Calculated properties

formula	space group	functional	interband ε2 (0.5 eV)	interband ε2 (0.75 eV)	interband ε2 (1 eV)	interband ε2 (1.25 eV)	interband ε2 (1.5 eV)	interband ε2 (2 eV)
SrCu4Sb2	P42/mnm	r²SCAN	26	25	22	20	24	17
Ti2WRu	P4/mmm	r²SCAN	45	43	20	18	21	23
BiMg2O4	C2/m	r²SCAN	0.00	0.00	0.00	0.00	0.00	0.00
Pt4AuZn	P4/mmm	r²SCAN	58	47	38	32	27	19
Zr3Nb	Cmcm	r²SCAN	103	73	51	52	40	26
CaYIn6	P4/mmm	r²SCAN	44	61	51	48	43	21
Cu2Au3Al2	C2/m	r²SCAN	67	45	38	30	21	15
Sr2Ni4Ga3Ge	P-4m2	r²SCAN	76	54	37	25	22	13